{"formula": "Hg2Zn3S5", "sg": "R3m", "case": "-2% uniaxial strain along [1-100]", "xc": "hybrid DFT (HSE06)", "average transverse strain [%]": 0.637}
{"formula": "HfSn4Se10", "sg": "P-3m1", "case": "-1.5% uniaxial strain along [1-100]", "xc": "HSE06+D3", "average transverse strain [%]": 0.406}
{"formula": "Mg4Pt2GaSn", "sg": "P-6m2", "case": "-0.5% uniaxial strain along [1-100]", "xc": "DFT (r2SCAN)", "average transverse strain [%]": 0.163}
{"formula": "Na4HgP2", "sg": "R-3m", "case": "-0.75% uniaxial strain along [0001]", "xc": "DFT (PBEsol)", "average transverse strain [%]": 0.139}
{"formula": "ordered CeSeBr0.5Cl0.5", "sg": "P-4m2, no. 115", "case": "-2% uniaxial strain along [001]", "xc": "DFT (PBEsol)", "average transverse strain [%]": 0.528}
{"formula": "Cd3SSe2", "sg": "P3m1", "case": "+2.4% uniaxial strain along [0001]", "xc": "DFT (r2SCAN)", "average transverse strain [%]": -0.758}
{"formula": "Mo2WS2Te4", "sg": "P3m1, no. 156", "case": "+1% uniaxial strain along [11-20]", "xc": "r²SCAN+D3(BJ)", "average transverse strain [%]": -0.186}
{"formula": "indium gallium aluminum nitride (InGa4AlN6)", "sg": "P3, no. 143", "case": "-1.5% uniaxial strain along [0001]", "xc": "DFT (r2SCAN)", "average transverse strain [%]": 0.333}